Within optB86b-vdW, neutral iron on the platinum site (FePt) (next to 5 Ni and 8 Pt) in FePtNi in P4mm (24 atoms per supercell) is found to have a density of states within about 0.4 eV of the Fermi level of 1.139 states/eV per atom, a spin polarisation near the Fermi level of -45.86 %, a net spin moment of the cell of 32.58 μB and a largest spin moment on one atom of 3.092 μB.

Co₃ZnGa₂ in P4/mmm was studied in HISS, where its calculated band gap equals 0.00 eV.

Within PET-OMAD-S (machine-learned potential), Cd₃HgMg₄S₂Se₆ in Cm is found to have a shear modulus (Hill average) of 13.42 GPa, a Young's modulus (Hill average) of 36.97 GPa, a highest zone-centre vibration of the computed cell of 341.1 cm⁻¹, an energy of mixing from Cd2Mg2SSe3 and Hg2Mg2SSe3 in the P3m1 structure of -2.055 meV/atom, a Poisson's ratio (Hill average) of 0.378 and a longitudinal speed of sound in a polycrystal of 3.843 km/s.

Within PBEsol, a (11-20) film of ZnSnSbBi (about 9 Å thick (on the ordered crystal's own axes)) is found to have a lattice constant a of 7.757 Å, a lattice constant b of 7.849 Å, a mean distance to the nearest neighbour of 2.725 Å and a height between the outermost atoms of 7.748 Å.

Within HSE06, the (11-20) surface of PdNiF₆ in R-3 (4.9 Å thin film) is found to have an electron affinity of 6.77 eV.

Fe₃GaAl₂ in P4/mmm was studied in PET-OMat-S (machine-learned potential), where its bulk modulus equals 166 GPa.

A neutral scandium vacancy (VSc) in L12 ScAl₃ in Pm-3m (Sc-rich case, periodic cell with 32 atoms) was studied in r2SCAN, where its formation energy equals 2.59 eV.

Within r2SCAN, the (100) surface of LaRuNiAs2 in P4/nmm (8.5 Å film) is found to have a mean distance to the nearest neighbour of 2.508 Å, a distance between the film's outermost nuclei of 6.874 Å and a shortest distance between two atoms of 2.288 Å.

Within HISS+SOC, the (110) surface of Li₂CaI₄ in C2/m (13.0 Å thin film) is found to have an ionization energy of 7.30 eV.

Within HSE06, indium-site tellurium (TeIn) in wurtzite InSb (5.56% Te doping) (remark: doubtful) is found to have a calculated gap between filled and empty levels of 0.111 eV and a net spin moment of the cell of 1 μB.

Within vdW-DF3-opt1, the (10-10) surface of La₂Cu₃Al in P6₃/mmc (14.4 Å thin film) is found to have a density of states within about 0.2 eV of the Fermi level of 0.620 states/eV per atom.

Magnesium-site gold (AuMg) in MgCoF₅ in C2/c (site fraction 1/8) was studied in r²SCAN0 (remark: not the ground state; doubtful: the run may have ended in a false, metastable or unconverged electronic or spin state), where its calculated widest gap near the Fermi level equals 2.582 eV, its calculated gap between filled and empty levels equals 2.582 eV, its net spin moment of the cell equals 27 μB and its largest spin moment on one atom equals 3.413 μB.

A neutral fluorine vacancy (VF) (next to 1 Cr) in Ag₂CrGaF₈ in Cmmm (24 atoms per supercell) was studied in PBEsol, where its net spin moment of the cell equals 6.982 μB and its largest spin moment on one atom equals 2.997 μB.

A neutral Pd vacancy in Pt4Pd4Bi in I4/mmm (27-atom cell, from the pure elements) was studied in PBEsol, where its formation energy equals 0.94 eV.

Within r2SCAN, the (001) surface of Co₂Pd₃Ni₄ in C2/m (11.0 Å thin film) is found to have a surface energy of 2.01 J/m2.

Within PBEsol, In₃Al₂P₅ in Cm is found to have a volume of 23.3 Å³/atom.

The (110) surface of TaNbWMo in P4mm (4.5 Å thin film) was studied in r2SCAN, where its work function equals 4.56 eV.

Hf2Fe3Sn in P63/mmc was studied in MS-B86bl, where its net magnetic moment equals 0.70 μB/atom.

Within r2SCAN, cobalt-site palladium (PdCo) (12-fold site) in GdCo₉Si₂ in I4₁/amd (site fraction 1/18) (remark: doubtful: it includes the strain energy of another functional's geometry) is found to have a substitution energy of -0.54 eV.

The (100) surface of PtAg₃ in I4/mmm (6.1 Å thin film) was studied in HSE12s+SOC, where its work function equals 4.44 eV.

Within HSE06, a neutral vanadium vacancy (Vac_V) in VZn₃Ga₃ in R-3m (28-atom cell, chemical potentials of the pure elements) (remark: doubtful: it includes the strain energy of another functional's geometry) is found to have a formation energy of 2.49 eV.

The (110) surface of VNiGe in Pnma (9.3 Å thin film) was studied in PBEsol, where its work function equals 4.41 eV.

The (010) surface of Ca2AuGa in Amm2 (6.1 Å film) was studied in r2SCAN, where its surface energy equals 0.79 J/m2.

The (001) surface of CrSbSe in P2₁3 (12.6 Å thin film) was studied in PBEsol, where its largest spin moment on one atom equals 2.990 μB.

Within PET-MAD-S 1.6 (machine-learned potential), NbMoRuC in P-6m2 is found to have an elastic constant C44 of 64.31 GPa, a Poisson's ratio (Hill average) of 0.324, a longitudinal speed of sound in a polycrystal of 6.487 km/s, a transverse speed of sound in a polycrystal of 3.309 km/s and an elastic Debye temperature of 466.3 K.

Within r2SCAN, a neutral vanadium vacancy (Vac_V) (12-fold site) in Ti₅V₈ in R-3m (Ti-rich case, periodic cell with 52 atoms) is found to have a formation energy of 0.35 eV.

BeMg₂SeS₂ in Cm was studied in HSE06, where its mean distance from S to its 4 nearest neighbours equals 2.347 Å.

Neutral lithium on the sodium site (LiNa) in NaLiH₂S₂ in C2 (24 atoms per supercell) was studied in HSE06, where its calculated widest gap near the Fermi level equals 4.526 eV and its calculated gap between filled and empty levels equals 4.526 eV.

Within PBEsol, the (110) surface of In₂GeSTe₂ in I4mm (8.9 Å thin film) (remark: doubtful: the cell's symmetry or starting geometry may have kept it from a lower structure) is found to have a surface energy of 0.22 J/m2.

Within PBEsol, IrNi₅Cu₂ in Immm is found to have a lattice constant a of 4.997 Å, a lattice constant b of 5.016 Å, a lattice constant c of 7.088 Å, a density of 11.46 g/cm³, a mean distance to the nearest neighbour of 2.498 Å and a mean distance from Cu to its 12 nearest neighbours of 2.504 Å.

Titanium-site tin (SnTi) (site 3 of 3) in Ti₂Se₃ in R-3 (6.25% Sn doping) was studied in mBEEF, where its density of states within about 0.4 eV of the Fermi level equals 0.625 states/eV per atom.

Within PBEsol, gallium-site tin (SnGa) (site 1 of 7) in Ga₇AlP₂Sb₆ in R3m (14.3% Sn doping) is found to have a calculated gap between filled and empty levels of 0.000 eV.